Computed values

With r2SCAN+rVV10 with HSE06 band edges, we obtain for a hexagonal YGa2(11-20)/trigonal Ge2As2Te5(0001) Schottky contact (remark: this method failed a lab check: a barrier's change between two metals on one substrate) an electron barrier of -0.0983 eV and a hole barrier of 0.550 eV.
Calculations on Ba on ZnS(110) with r2SCAN with HSE06 band edges (remark: this method failed a lab check: a barrier's change between two contacts on one III–V crystal; this method failed a lab check: a barrier's change between two nitrides or other such compounds on Si or Ge) yield an electron barrier of 1.10 eV and a hole barrier of 2.26 eV.
With r2SCAN+rVV10 with HSE06 band edges, we obtain for a rock-salt HoAs(100)/tetragonal Ba2ZnN2(001) Schottky contact (remark: this method failed a lab check: a barrier's change between two metals on one substrate; 4f levels left out) an electron barrier of -0.0547 eV and a hole barrier of 1.24 eV.
With r2SCAN+rVV10 with HSE06 band edges, we obtain for R-3m PtCoO2(0001) on R-3 MnTiO3(0001) (remark: this method failed a lab check: a barrier's change between two metals on one substrate) an electron barrier of 0.558 eV and a hole barrier of 2.80 eV.
With r2SCAN+rVV10 with HSE06 band edges, we obtain for a hexagonal Pd2Si(11-21)/wurtzite-derived Mg2PN3(100) Schottky contact (remark: this method failed a lab check: a barrier's change between two metals on one substrate) an electron barrier of 3.55 eV and a hole barrier of 1.60 eV.
With r2SCAN+rVV10 with HSE06 band edges, we obtain for a bcc Nb(110)/cubic CoAl2O4(110) Schottky contact (remark: this method failed a lab check: a barrier's change between two metals on one substrate) an electron barrier of 2.22 eV and a hole barrier of 2.87 eV.
Calculations on the Mg(0001)–WSi2N4 monolayer interface with r2SCAN+rVV10 with HSE06 band edges (remark: this method failed a lab check: a barrier's change between two contacts, against spectra) yield an electron barrier of 0.737 eV and a hole barrier of 1.96 eV.
Calculations on a rock-salt HoAs(100)/monoclinic As2S3(010) Schottky contact with r2SCAN+rVV10 with HSE06 band edges (remark: this method failed a lab check: a barrier's change between two metals on one substrate; 4f levels left out) yield an electron barrier of 0.676 eV and a hole barrier of 2.03 eV.
Calculations on a C15 ScNi2(100)/orthorhombic InBr(010) Schottky contact with r2SCAN+rVV10 with HSE06 band edges (remark: this method failed a lab check: a barrier's change between two metals on one substrate) yield an electron barrier of 0.527 eV and a hole barrier of 0.779 eV.
Calculations on Hf3Si2 on CdTe(001) with r2SCAN with HSE06 band edges (remark: this method failed a lab check: a barrier's change between two contacts on one III–V crystal; this method failed a lab check: a barrier's change between two nitrides or other such compounds on Si or Ge) yield an electron barrier of 0.488 eV and a hole barrier of 0.755 eV.
Calculations on a cubic HfC(100)/cubic RuSi(100) Schottky contact with r2SCAN+rVV10 with HSE06 band edges (remark: this method failed a lab check: a barrier's change between two metals on one substrate) yield an electron barrier of 0.430 eV and a hole barrier of 0.267 eV.
With r2SCAN+rVV10 with HSE06 band edges, we obtain for a trigonal Ti2O(10-10)/wurtz-stannite Cu2HgSiSe4(010) Schottky contact (remark: this method failed a lab check: a barrier's change between two metals on one substrate) an electron barrier of 0.0794 eV and a hole barrier of 0.960 eV.
With r2SCAN+rVV10 with HSE06 band edges, we obtain for a CsCl-type TmTl(100)/cubic CoAl2O4(100) Schottky contact (remark: this method failed a lab check: a barrier's change between two metals on one substrate; 4f levels left out) an electron barrier of 2.38 eV and a hole barrier of 2.71 eV.
With r2SCAN+rVV10 with HSE06 band edges, we obtain for a fcc Au(110)/γ-Sr2GeSe4(100) Schottky contact, coincidence cell 4 (remark: this method failed a lab check: a barrier's change between two metals on one substrate) an electron barrier of 0.627 eV and a hole barrier of 2.01 eV.
Calculations on a TiSi2(010) [Fddd]/orthorhombic BaGeO3(001) Schottky contact with r2SCAN+rVV10 with HSE06 band edges (remark: this method failed a lab check: a barrier's change between two metals on one substrate) yield an electron barrier of 0.631 eV and a hole barrier of 4.87 eV.
With r2SCAN+rVV10 with HSE06 band edges, we obtain for a tetragonal CoGa3(001)/hexagonal CdS(10-10) Schottky contact (remark: this method failed a lab check: a barrier's change between two metals on one substrate) an electron barrier of 0.136 eV and a hole barrier of 2.05 eV.